At the DFT-HSE06 level, ordered Ba0.25Sr0.75Se0.25Te0.75 [Amm2, No. 38] (+1% biaxial strain parallel to (010)) shows a longest distance from Ba to its first shell of neighbours of 3.494 Å and a strain normal to the (010) plane of -0.302 %.

According to DFT-r2SCAN, BaAu [Pnma] (-0.75% uniaxial strain along [010]) has a calculated band gap of 0.0 eV.

At the SevenNet-0 (machine-learned potential) level, ordered Ba1.5Sr1.5PbSi0.5Ge1.5 [C2, No. 5] (remark: without LO-TO splitting) shows a top optical phonon of 211 cm⁻¹.

According to DFT-PBEsol, MnAl (manganese aluminum) [P4/mmm, No. 123] (uniaxial strain ε = -0.75% along [001]) has a mean transverse strain of 0.263 %.

At the DFT-PBEsol level, SrRu2Ga5 [Immm] shows a density of states within about 0.2 eV of the Fermi level of 0.494 states/eV per atom.

At the HSE12s level, MoNi7 [P-6m2, No. 187] (+1% biaxial strain parallel to (0001)) shows a volume of 11 Å³ per atom.

At the DFT-PBEsol level, AgVF6 [R-3, No. 148] (remark: doubtful) shows a mean electron mass of 2.87 electron masses.

At the DFT-HSE06 level, BaSnF6 (barium hexafluorostannate) [Fm-3m, No. 225] (-0.8% biaxial strain parallel to (111)) shows a mean electron mass of 0.68 electron masses.

At the DFT-r2SCAN level, YHf3N4 [P63/mmc] shows a lattice constant a of 3.243 Å, a lattice constant c of 21.48 Å, a density of 11.55 g/cm³ and a mean distance to the nearest neighbour of 2.269 Å.

At the MS-PBEl level, C4H9Cl2F3O3PSeSb [P21/c, No. 14] shows a mean electron mass of 2.32 electron masses.

At the r²SCAN+D3(BJ) level, C24H18N6 [P-1] shows a calculated smallest direct gap of 0.222 eV.

At the TM level, C4H12Pb [Pnma] shows a calculated band gap of 4.1 eV.

According to DFT (LDA), In3LaAs2 [P-3m1, No. 164] has a density of states within about 0.2 eV of the Fermi level of 0.510 states/eV per atom.

At the DFT-r2SCAN level, GdLaO3 [P63/mmc, No. 194] shows an energy of formation of -3.6 eV per atom.

According to DFT-r2SCAN, ordered Cd0.2Zn0.8Se0.8Te0.2 [R3m, No. 160] (-1% biaxial strain parallel to (0001)) has a volume of 25 Å³ per atom.

According to PBEsol+D3(BJ), LiAg3Cd2Ge2S4Se4 [C2, No. 5] (remark: doubtful: it includes the strain energy of another functional's geometry) has an energy of formation of -0.4 eV per atom.